First-principles data

Ba2O7Ra2 (P4/nmm) by r²SCAN+rVV10 → energy of formation -2.21 eV/atom
LiCl·H2O (Pmma) by r²SCAN+rVV10 → energy of formation -1.49 eV/atom; vs measured: LiCl(H2O)1 (phase not stated): formation enthalpy = -170.31 kcal/mol, or -1.4771 eV/atom (298 K)
CsPt3S4 (P6/mmm) by PBEsol → energy of formation -0.52 eV/atom
B5Hf2MgNaTb (P-3m1) by r²SCAN+rVV10 → energy of formation -0.73 eV/atom
LiAs3O8 (P21/c) by HSEsol → energy of formation -1.39 eV/atom
FeGaRh2 (Fm-3m) by r2SCAN → energy of formation -0.55 eV/atom
Ni2P2Rh (Cmcm) by r2SCAN → energy of formation -0.47 eV/atom
Na2S·5H2O (Cmcm) by r2SCAN → energy of formation -1.11 eV/atom; vs measured: formation enthalpy = -452.7 kcal/mol for Na2S(H2O)5 (298 K)
Sr8O7(O2) (R-3m) by r2SCAN → energy of formation -2.75 eV/atom
Mg2Mo3N8Ta2 (Cmcm) by r2SCAN → energy of formation -1.09 eV/atom
GeLiNaO4Zn (I-4) by r²SCAN+rVV10 → energy of formation -1.94 eV/atom
Ag2O5Si2 (Ccc2) by r2SCAN → energy of formation -2.00 eV/atom
Y2ZrSi2 (P4/mbm) by r2SCAN → energy of formation -0.77 eV/atom
Cs2Cu10Na10Pt13 (C2/m) by r2SCAN → energy of formation -0.22 eV/atom
Ge10Ho3Ir4Na2 (P4/mbm) by r2SCAN → energy of formation -0.58 eV/atom
RbS3Zr2 (P-3m1) by r2SCAN → energy of formation -1.73 eV/atom